DFT results

SiBrI* on Si-terminated Mo5Si3(110) by rev-vdW-DF2 → Bader net charge Q_ads -0.28 e, change in work function due to adsorption of one adsorbate per 1.01 nm² 0.45 eV, upper end of the adsorbate's harmonic vibrational spectrum 416 cm⁻¹